Simulation summary

compound & system & functional & remark & C_Q (e²qQ/h) of ¹⁷O [MHz] \\
\hline
InGaZnO4 quenched into the amorphous state at 270 K ps⁻¹ & O atom (bonded to 1 In and 3 Zn; 2.86 Å from the defect) at interstitial H (charge -1; as a hydroxyl; nearest metals Ga at 2.3 Å, Ga at 2.3 Å, Zn at 2.4 Å, Zn at 2.5 Å and In at 3.2 Å) & HSE06 on r²SCAN geometries & such values missed their lab check; a learned potential made the glass; metals trap two of the electrons, and in HSE06 such forms are almost never as stable as charge +1; includes a lasting rearrangement of the glass & 2.81 \\